Computed values

Sr$_3$RhBi$_3$ [C2/m, no. 12] was studied in r2SCAN+rVV10, where its shortest Rh–Bi bond length equals 2.68 Å, its first-neighbor distance r(Bi–Bi) equals 3.04 Å and its shortest Sr–Bi bond length equals 3.31 Å.

Within r²SCAN, V$_2$MnNiIr$_2$Al$_2$ [P-4m2, no. 115] is found to have a site-projected magnetic moment of V of 1.15 μB, a site-projected magnetic moment of Mn of -2.87 μB and a site-projected magnetic moment of Ni of 0.64 μB.

PdO$_2$ [Pnnm, no. 58] was studied in r²SCAN, where its average atomic basin volume of palladium from Bader analysis equals 10.8 Å3 and its average atomic basin volume of oxygen from Bader analysis equals 10.2 Å3.

Within r2SCAN+rVV10, C14H16CuN6S2 [Cmc21] is found to have a dE_g/dP of -150 meV/GPa, a calculated dE_g/d ln V of 1.84 eV, a calculated direct band gap deformation potential ∂E$_g$,dir/∂ln V of 1.84 eV and a bulk modulus of 12.3 GPa.

NiRhAs$_6$ [C2/m, no. 12] was studied in r²SCAN, where its Ni 3d electron count per atom (filled states) equals 8.8, its barycentre of the filled part of the Ni 3d band referenced to the Fermi energy equals -3.04 eV, its Rh 4d electron count per atom (filled states) equals 8.2, its barycentre of the filled part of the Rh 4d band referenced to the Fermi energy equals -3.63 eV, its As 4s electron count per atom (filled states) equals 1.7 and its barycentre of the filled part of the As 4s band referenced to the Fermi energy equals -11.59 eV.

Within r²SCAN, Fe$_3$Ni$_3$Rh$_2$ [Pmmm, no. 47] is found to have a volume of 12.1 Å3/atom.

FeTi2O2(PO4)2 [P21/c] was studied in r2SCAN+U, where its bulk modulus B equals 100 GPa.

Ca$_2$Mg$_3$Ag$_4$ [Cmce, no. 64] was studied in r²SCAN, where its shortest Mg–Ag bond length equals 2.74 Å and its shortest Ca–Ag bond length equals 3.13 Å.

Within r²SCAN, CaYAg$_2$ [P4/mmm, no. 123] is found to have an imaginary part of the interband dielectric function at 3 eV of 4.9 and an imaginary part of the interband dielectric function at 5 eV of 3.5.

Fe$_2$Pd$_7$Pt$_2$ [P-1, no. 2] was studied in r²SCAN, where its C45 equals -9.4 GPa, its C46 equals -8.9 GPa and its C56 equals -8.3 GPa.

Mn$_3$Pt$_{12}$Ag [P4/mmm, no. 123] was studied in r²SCAN, where its largest magnetic moment from the spin density integrated over an atomic sphere equals 4.09 μB.

Within r²SCAN, Sc2Pd6B [R-3m] is found to have a bare Drude plasma energy of 3.08 eV, a smallest eigenvalue of the unscreened plasma frequency tensor of 2.66 eV, a lowest-energy plasmon of 9.73 eV, a solar absorptance of an opaque sample of 45 %, a daylight transmission at 10 nm thickness of 13 % and a bandwidth of hyperbolic dispersion of 0.00 eV.